Simulation summary

Ge2Te2S [Fdd2] by HSE06 → calculated E<sub>g</sub> 2.19 eV
Ag2MgGeO4 [Pc] by G0W0@r2SCAN (with r2SCAN's spin-orbit coupling added) → minimum vertical band gap from one-shot GW with spin-orbit coupling 2.61 eV, lowest direct bandgap relative to the fundamental bandgap (one-shot GW with spin-orbit interaction) 0.14 eV
Ti<sub>7</sub>Zn<sub>8</sub>YF<sub>48</sub> [#148] by r2SCAN → K<sub>0</sub> 20 GPa
Cd<sub>5</sub>Gd [#65] by r2SCAN → shear modulus G 24 GPa, Young's modulus of elasticity 63 GPa
ZrNiZn4 [R3m], (10-11) surface, slab: large by the study of adsorption in HSE06 (starting from r2SCAN's structures) → DFT-HSE06 adsorption energy of atomic sulfur -2.04 eV
CuSi<sub>15</sub>N<sub>32</sub> (11-1) surface [#148] by r2SCAN → E<sub>surf</sub> 2.27 J/m²
InCdAgSe<sub>3</sub> [#122], start: HSE06 by G0W0@HSE06 → minimum direct G0W0 band gap (HSE06 starting point) 1.37 eV, minimum direct gap minus fundamental gap (G0W0 on HSE06) 0.00 eV
Sc6AsS5 [C2/m] by r2SCAN → elongation of the Wulff polyhedron 1, flatness of the Wulff polyhedron 1.001, average surface energy of the equilibrium crystal shape 0.65 J/m², nanoparticle formation energy (size 5 nm) -1.920 eV/atom, equilibrium morphology sphericity 0.81